Compound; Space group; System; Theory; Remark; Result
S2 Sb5 Se5; #12; -; r2SCAN+rVV10; -; "plasma frequency ωp along a 2.51 eV; unscreened plasma frequency along b 4.19 eV; ωp (E ∥ c) 0.85 eV; intraband plasma frequency maximised over crystal directions 4.19 eV"
tricobalt phosphide; #63; -; r²SCAN; -; net magnetic moment μ 0.70 μB per atom
N2 O2 Ti3; #65; -; r²SCAN; -; "shear modulus G 148 GPa; elastic modulus (E) 360 GPa"
Be1 Ca1 O2; #122; -; r²SCAN; -; "D_calc 3.33 g/cm^3; E_compound − E_competing phases 187 meV per atom; cohesive energy (E_coh) 5.80 eV/atom"
Pd2 Pm1 Tl1; #225; -; r²SCAN; 4f moments left out; net magnetic moment μ 0.00 μB per atom
gallium; #166; -; r²SCAN; -; formation energy from the elements 0.10 eV/atom
Mo1 W3; #223; (2 1 1) face; r²SCAN; -; work function Φ 4.41 eV
La3 N5 Ru1; #62; -; r2SCAN+rVV10; -; computed band gap 0.37 eV